* WCl₆ + H₂O₂ → W(OOH)Cl₅ + HCl (gas-phase protonolysis): r²SCAN-D4//ωB97X-D3(BJ) (ωB97X-V for some structures) (remark: the same calculation in ωB97M-V missed its lab check on activation energies) enthalpy barrier at 298 K with respect to the free reactants on the singlet potential energy surface 63.3 kJ/mol
* the gas-phase abstraction Ta(CH3O)5 + NH2 → Ta(CH3O)4(HCHO) + NH3: r²SCAN-D4//ωB97X-D3(BJ) (remark: the same calculation in ωB97M-V missed its lab check on activation energies) activation enthalpy at 298 K relative to the separated reactants on the doublet surface -53.3 kJ/mol
* AlH(C₂H₅)₂ + H₂ → AlH₂(C₂H₅) + C₂H₆ (gas-phase protonolysis): CCSD(T)//ωB97X-D3(BJ) (remark: the same calculation in ωB97M-V missed its lab check on activation energies) enthalpy barrier at 298 K with respect to the free reactants on the singlet potential energy surface 106.6 kJ/mol
* the gas-phase protolysis Ga(CH3)F2 + HF → GaF3 + CH4: PBE0-D3(BJ)//ωB97X-D3(BJ) (remark: the same calculation in ωB97M-V missed its lab check on activation energies) enthalpy barrier at 298 K with respect to the free reactants on the singlet potential energy surface 40.9 kJ/mol
* gas-phase protolysis Pt(MeCp)(CH3)F2 + HF → Pt(MeCp)F3 + CH4: r²SCAN-D4//ωB97X-D3(BJ) (remark: the same calculation in ωB97M-V missed its lab check on activation energies) enthalpy barrier at 298 K with respect to the free reactants on the singlet potential energy surface 120.6 kJ/mol
* vapor-phase ligand metathesis of RuOF₄ with SiCl₄ giving RuOClF₃ and SiCl₃F: r²SCAN-D4//ωB97X-D3(BJ) (remark: not checked against measurements) enthalpy barrier at 298 K with respect to the free reactants on the singlet potential energy surface 47.7 kJ/mol
* TiClI₃ + HCl → TiCl₂I₂ + HI (gas-phase protonolysis): PBE0-D3(BJ)//ωB97X-D3(BJ) (remark: the same calculation in ωB97M-V missed its lab check on activation energies) enthalpy barrier at 298 K with respect to the free reactants on the singlet potential energy surface 39.7 kJ/mol
* protolytic cleavage of a ligand from HfI₄ by CH₃CH(CH₃)OH yielding Hf(CH₃CH(CH₃)O)I3 and HI in the gas phase: ωB97M-V//ωB97X-D3(BJ) (remark: this method missed its lab check on activation energies) enthalpy barrier at 298 K with respect to the free reactants on the singlet potential energy surface -8.7 kJ/mol